When interstitial O paired with Mn substituting for Rh in Rh (space group Fm-3m, No. 225) (108-site supercell, 4.19 Å apart, sharing 1 host neighbour, O beside 4 Rh) is calculated with r²SCAN, the atomic magnetic moment of manganese is 3.66 Bohr magnetons and the atomic magnetic moment of oxygen is 0.01 Bohr magnetons. When a V_O–H complex near the m-HfO2(001)/a-SiO2 interface (0.6 Å into the amorphous SiO2 from interface 1) is calculated with TASK (remark: one site in one model; a metastable level in HSE06; the passivant doesn't stay bonded at the defect; a nearby site is lower; a lower state of another sort isn't counted; includes a wider rearrangement of the stack; the same calculation in HSE06 missed its lab check), the trap energy above the monoclinic HfO2 valence band, +3/+2 transition is 3.78 eV. We ran TASK on r2SCAN geometries on Tl-doped InGaZnO4 (R3m, 11.1% of Zn sites substituted, 1.4×10²¹ cm⁻³) (crystal with Ga and Zn in separate layers, periodic array of neutral dopants, at the undoped r2SCAN lattice, no spin-orbit coupling) (remark: not checked against measurements; its carriers are neither clearly free nor bound) and found that its mean energy of the majority-spin Tl s level in the conduction band (above the valence band edge) is 2.90 eV, its bottom of the majority-spin Tl s level in the conduction band (above the valence band edge) is 2.70 eV, its top of the majority-spin Tl s level in the conduction band (above the valence band edge) is 3.03 eV, its filling of the majority-spin Tl s level in the conduction band is 89 % and its share on Tl of the majority-spin Tl s level in the conduction band is 35 %. When Co diffusing by the vacancy mechanism in TiSi (space group Pnma, No. 62) (on Si's site, paired with a vacancy of Si, axes b < c < a) is calculated with RPBE on r2SCAN geometries (remark: not checked against measurements), the E_b(solute–vacancy), with E_b > 0 for attraction is 0.27 eV. We ran GGA-PBEsol on anatase-type TiO2 with 3 B on the Ti sublattice and 1 B in interstitial positions per 12 formula units (lowest arrangement found, stress-free) (remark: the same calculation in r2SCAN+rVV10 missed its lab check; the rutile cell is partly reconstructed; the rutile cell can't hold a distortion that may lower it; these methods wrongly put other TiO2 phases below rutile) and found that its energy relative to rutile is -1.8 meV per formula unit. When the complex formation step NH2OH + [Rh(H2O)6]³⁺ ⇌ [Rh(NH2OH)(H2O)5]³⁺ + H2O in aqueous medium (ligand, in any protonation state: hydroxylamine) is calculated with r2SCAN-D4/SMD//B3LYP-D4 with 12 explicit outer waters (remark: the same calculation in ωB97M-V/SMD missed its lab check; the method's mean absolute error on like measurements is 2.9 log units), the log10 of the association constant at 25 °C is 11.1. When a Ga atom (bonded to 4 O; 3.84 Å from the defect) at an O vacancy (charge +2; the missing O was bonded to 3 Ga; nearest metals Ga at 1.8 Å, Ga at 2.3 Å, Ga at 2.4 Å, Ga at 2.5 Å and In at 3.5 Å) in amorphous In-Ga-O with In:Ga = 1:5 is calculated with LAK on r2SCAN geometries (remark: such values missed their lab check; a learned potential made the glass), the ⁷¹Ga NMR quadrupolar coupling parameter C_Q is -16.6 MHz. We ran HSE06-D3(BJ)//r2SCAN+rVV10 on the etch step (*N)3Si(NH2) + HF(g) + H2O(g) → (*N)2SiF(NH2) + *NH + H2O(g) (HF breaking the Si-N back bond, with H2O as the proton's relay) on amorphous Si3N4 with 4.3 NH2 and 4.3 NH per nm² (at the Si that starts bonded to N at 1.72, N at 1.75, N at 1.77 and N at 1.77 Å, whose 1.77 Å bond breaks, 1.16 nm² cell) (remark: r2SCAN+rVV10 missed its lab check on barriers; a higher saddle may lie on the way; a lower path may exist; a proton is already shared or passed in the adsorbed state; its edge-sharing tetrahedra may be unusually reactive; one patch of a glass that a learned potential made; one site of one small amorphous model; the surface is metastable, as it has a lower form) and found that its forward barrier from the adsorbed state is 2.03 eV. When an O atom (of a hydroxyl; neighbours Ga at 1.88 Å (which has 5 O), Zn at 2.01 Å (3 O); H at 0.969 Å; 0.97 Å from the defect) at interstitial H (charge -1; as a hydroxyl; nearest metals Ga at 2.4 Å, Zn at 2.5 Å, Zn at 3.1 Å, Ga at 3.1 Å and Zn at 3.2 Å) in amorphous Ga-Zn-O with Ga:Zn = 2:1 is calculated with r²SCAN (remark: such values missed their lab check; a learned potential made the glass; it may ionize in a larger cell; metals trap two of the electrons), the C_Q(¹⁷O) is -6.96 MHz and the asymmetry η_Q of the quadrupole coupling tensor is 0.78. We ran harmonic transition-state theory on rev-vdW-DF2 on the reaction Al(CH3)* → Al* + CH3* on Al/Ir-terminated IrAl(110) precovered with 9.8 Al per nm² (1.02 nm² cell) (remark: this method missed its lab check on clean surfaces' barriers; the search may have missed a lower arrangement of the layer) and found that its log10(k_rev/s⁻¹) at 300 °C, per site at unit coverages is 6.3. We ran r2SCAN+rVV10 with HSE06 band edges on Co(i) in As2Se3 (space group C2/m, No. 12) (remark: a lower state may be missing; less sure for a partly filled d or f shell; a charge may not be stable; this method missed its lab check) and found that its (+3/+2) defect level above the top of the valence band is 0.05 eV, its (+3/+2) defect level below the bottom of the conduction band is 1.01 eV, its (+2/+1) defect level above the top of the valence band is 0.08 eV, its (+2/+1) defect level below the bottom of the conduction band is 0.98 eV, its (+1/0) defect level above the top of the valence band is 0.81 eV and its donor ionization energy (+1/0) is 0.25 eV. When Pca2₁ Hf0.5Zr0.5O2 with 6.25% Tm on cation sites, compensated by vacancies on 1.56% of O sites (stress-free, one quasi-random Hf15Zr15Tm2O63 cell, lowest unconstrained path found for polarization reversal in 32 formula units) is calculated with r2SCAN+rVV10 (remark: 4f levels left out), the cell volume per cation at the saddle point is 33.74 Å^3 and the calculated energy band gap (at the transition state) is 4.26 eV. We ran rev-vdW-DF2 on Al(CH3)2Cl adsorbed on Al/Cu-terminated η2-CuAl(001) (axes b < c < a) and found that its shortest adsorbate-to-substrate Al–Cu bond distance is 2.37 Å, its minimum Al-Al bond length between adsorbate and surface is 2.70 Å, its shortest adsorbate-to-substrate C–Al bond distance is 2.18 Å, its shortest adsorbate-to-substrate Cl–Al bond distance is 2.38 Å, its longest Al-C bond length in the adsorbate is 2.19 Å and its d_Al–Cl of the adsorbed species is 2.37 Å. We ran LAK on r2SCAN geometries on a Ga atom (bonded to 6 O; 3.39 Å from the defect) at interstitial H (charge -1; as H on metal; nearest metals In at 1.9 Å, In at 1.9 Å, Ga at 2.3 Å, In at 3.2 Å and Ga at 3.3 Å) in amorphous In-Ga oxide (In:Ga = 2:1) (remark: such values missed their lab check; a learned potential made the glass; usually not the lowest form at this charge; the sign means little, as η is near 1) and found that its ⁷¹Ga NMR quadrupolar coupling parameter C_Q is -10.9 MHz. We ran HSE06 on r2SCAN geometries on an O atom (bonded to 2 In and 1 Ga; 3.02 Å from the defect) at an O vacancy holding one H (charge -1; as H on metal; the missing O was bonded to 3 Ga; nearest metals Ga at 2.0 Å, Ga at 2.0 Å, Ga at 2.6 Å, In at 3.2 Å and Ga at 3.3 Å) in amorphous In-Ga-O with In:Ga = 1:2 (remark: such values missed their lab check; a learned potential made the glass; metals trap two of the electrons, and in HSE06 such forms are almost never as stable as charge +1) and found that its C_Q(¹⁷O) is 5.60 MHz. When aqueous-phase B–O cleavage of the borosilicate glass model BF2–OSi(OH)3 by the HF/H3O⁺ combination (3 further explicit waters, etchant at 1 mol/L, its parts already together, associative path) is calculated with r2SCAN-D4/SMD//B3LYP-D4 (remark: this method missed its lab check; the change with temperature is unreliable; rough, as its top isn't a saddle), the log10 of the Eyring rate constant per bond (s⁻¹) at 80 °C and 1 M preassociated etchant is 3.0. We ran PBEsol on r2SCAN geometries on V interstitial in a-Ru37Ta37N26 (relaxed from the largest voids, mean over sites) (remark: not checked against measurements; a learned potential made the glass) and found that its solution energy referenced to bulk V is -0.35 eV. When Si_In-substituted γ-InSe (R3m) at an Si fraction of 2% on the In site, 3.4×10²⁰ cm⁻³ (bulk layered crystal, periodic array of neutral dopants, site beside 3 Se and 1 In (in its layer's lower half, along z), at the undoped r2SCAN+rVV10 lattice, site symmetry 3m, no spin-orbit coupling) is calculated with LAK on r2SCAN+rVV10 geometries (remark: not checked against measurements; another form is close in energy, and other methods may prefer it), the doping-induced valence band edge shift (aligned at the host cores) is -0.033 eV, the Bloch character retained by the valence band edge is 98 %, the Si-projected weight of the valence-band edge is 0.2 %, the ΔE_C on doping (host-core aligned) is -0.066 eV, the conduction-band-edge spectral weight after doping is 97 % and the atom-projected weight of Si at the conduction band edge E_C is 1.6 %. We ran RPBE on r2SCAN geometries on Li diffusing by the vacancy mechanism in NbB2 (space group P6/mmm, No. 191) (on Nb's site, paired with a vacancy of Nb) (remark: not checked against measurements) and found that its E_b(solute–vacancy), with E_b > 0 for attraction is 0.01 eV. We ran rev-vdW-DF2 on Rh on 1L 1T-PtS2 (one adsorbed atom) (remark: the same calculation in r2SCAN+rVV10 missed its lab check on barriers) and found that its ΔE_hop, easy direction is 0.333 eV. We ran r²SCAN on N(O)-Mg(Al) in rhombohedral AlLaO3 (charge +4, C1 symmetry, atom: the defect's Mg, with 5 O as neighbours) and found that its Einstein wavenumber ν̃_E in the stiffest direction with the remaining atoms held fixed is 455 1/cm, its ν̃_E (intermediate-stiffness axis, all other atoms fixed) is 452 1/cm and its Einstein-oscillator wavenumber ν̃_E for one atom vibrating along its axis of smallest force constant in an otherwise rigid lattice is 431 1/cm. We ran r2SCAN+rVV10 on a slab of AlN(0001) passivated with OH on ¾ of its uppermost Al atoms and H2O on the remaining ¼, at an added HF coverage of 8.0 per nm² (1.00 nm² cell) (remark: a rebuilt layer, which a real surface needn't reach; the polar slab has an unscreened field; the starting surface has a lower form) and found that its mean Bader charge of lifted surface Al bonded to 2 F from the added atoms, before modification is 2.52 e and its average Bader atomic charge after the modification, for lifted surface Al bonded to 2 of the added F is 2.62 e. When a C atom (bonded to 1 C at 1.33 Å and 3 Si at 1.97 to 1.99 Å; bonded to the added C; 0.2 Å into the 4H-SiC from the interface) at interstitial C (charge 0; 1.0 Å into the amorphous SiO2 from the interface) in a stack of SiO2 on (1-100) 4H-SiC is calculated with HSE06 ΔSCF (remark: atoms' shifts narrowly missed their lab check; one small model of the interface; includes a wider rearrangement of the stack; atoms move off their sites), the ΔBE(C 1s) vs. the interior average of defect-free 4H-SiC is 2.38 eV. We ran r²SCAN on H on O's site in cubic La2O3 (space group Ia-3) (remark: this charge state isn't settled) and found that its nearest-neighbour distance d_NN of H (neighbour: La), charge 0 is 2.44 Å and its H off-site displacement, q = 0 is 0.12 Å. We ran HSE on wurtzite GaN co-doped with Ca (4.17% of cation sites) and Ge (4.17% of cation sites) (stress-free, one quasi-random Ga44Ca2Ge2N48 cell, single domain) (remark: the same calculation in r2SCAN+rVV10 missed its lab check) and found that its piezoelectric charge coefficient (d33) is 3.0 pm/V, its piezoelectric charge coefficient (d31) is -1.5 pm/V, its piezoelectric charge coefficient (d15) is -3.3 pm/V and its d33,f (clamped film, along c) is 2.15 pm/V. We ran r2SCAN-D4/SMD//B3LYP-D4 on the cleavage of the Si–O bond by aqueous OH⁻ in the Si(OSiH3)F2-OSiH3 cluster model of SiO2 (6 further explicit waters, etchant at 1 mol/L, associative path) (remark: this method missed its lab check; in ωB97M-V/SMD it lies below a neighboring minimum, so is no barrier from that side) and found that its ΔG(TS5, Si-O breaking) at 25 °C relative to separated reactants is 7.6 kJ/mol. We ran HSE on Mg on Ti's site next to a vacancy of O in rutile TiO2 (space group P42/mnm) (charge +1, spin 1/2, about C1 symmetry, nucleus: Ti with 5 O at 1.75 to 1.99 Å, 1.99 Å from the atom with the most spin) (remark: this charge is never the stable one) and found that its p-orbital spin population in the atom's PAW sphere is -0.004 electrons and its d-projected spin magnetization within the atom's PAW sphere is -0.030 electrons. When Cu(Zn) in ordered Mg0.125Zn0.875Se (space group F-43m, No. 216) (an ordered alloy, on the 4b site with 4 Se neighbours at a mean 2.47 Å) is calculated with r2SCAN with HSE06 band edges (remark: a further charge may be stable; this method missed its lab check), the most positive stable charge state is 0.00 e and the lower limit of the stable charge states is -1 e. When the etch step (*O)2Si(OH)2 + H2O(g) + H2O(g) → (*O)Si(OH)3 + *OH + H2O(g) (H2O breaking the Si-O back bond, with a second H2O as the proton's relay; once the site has reacted with 1 H2O) on amorphous SiO2 surface with 1.4 free OH/nm² (at the Si that starts bonded to O at 1.61, O at 1.63, O at 1.63 and O at 1.64 Å, whose 1.61 Å bond breaks, 1.45 nm² cell) is calculated with r2SCAN+rVV10 (remark: one patch of a glass that a learned potential made; one site of one small amorphous model; the surface is metastable, as it has a lower form), the vacuum-referenced highest occupied eigenvalue of the slab prior to the step is -7.82 eV, the E_LUMO − E_vac of the slab before reaction is -1.82 eV, the highest occupied energy level of the slab relative to vacuum after the reaction step and removal of any gaseous product is -7.82 eV and the lowest unoccupied energy level of the slab relative to vacuum after the reaction step and removal of any gaseous product is -2.03 eV. When gaseous Nb(CF3)Cl4 (name: tetrachloro(trifluoromethyl)niobium) is calculated with ωB97M-V without VV10//ωB97X-D3(BJ) (remark: not checked against measurements), the mean electronic polarisability at zero frequency is 17.8 Å^3. We ran optB88-vdW//rev-vdW-DF2 on N(ads) on Ir(100) (remark: the same calculation in rev-vdW-DF2 missed its lab check) and found that its formation energy relative to NH3(g) and H2(g) is 0.65 eV. When the short-circuited TiN(111)/wz-Al0.67Sc0.33N(0001)/TiN(111) heterostructure with each electrode terminated by its Ti plane (8 cation planes thick, ordered alloy with zigzag chains of the rarer cation, rock-salt TiN strained to fit the film, single domain, with Al in place of the metal of the electrode's first plane at its top interface, polarized away from the top interface) is calculated with RPBE on r2SCAN+rVV10 geometries (remark: the same calculation in HSE06 missed its lab check; the electrode is strained by up to 5.6%; an interface reacted), the Schottky barrier for electrons Φ_Bn (P away from the contact) is 0.47 eV, the electron barrier Φ_e at the interface with positive bound polarization charge is 1.55 eV, the hole SBH at the interface on the tail side of the polarization vector is 2.48 eV and the hole SBH at the interface on the head side of the polarization vector is 1.40 eV.